Formula & Case & Functional & Remark & Result \\
\hline
T-phase (P42/nmc) ZrO$_2$ (101) film with 6 layers of metal ions and vacuum on both sides & indexed on a 3.6 × 3.6 × 5.2 Å cell, bare, doped with 1 Ge for Zr per 45 Å² cell, dopants in the middle layers & r2SCAN+rVV10 & not checked against measurements & solution energy (rutile GeO$_2$ consumed, monoclinic ZrO$_2$ formed) 0.299 eV per Ge; magnitude of the change in the vacuum-level step ΔE$_{vac}$ due to doping 0.03 eV \\
freestanding Hf$_{0.5}$Zr$_{0.5}$O$_2$ membrane with (001) faces and 6 cation layers, derived from the polar oIII polymorph (Pca2_1) & polar axis c, Hf and Zr in alternate planes, 1×2 cell, with 2 × (OH⁻ added on the positive face and H⁺ added on the negative face), doped with 1 Ge for Hf per 53 Å² cell, dopants in the outermost cation layer at the polarization's positive face & r2SCAN on r2SCAN+rVV10 geometries & not checked against measurements & solution energy (rutile GeO$_2$ consumed, monoclinic HfO$_2$ formed) -0.410 eV per Ge \\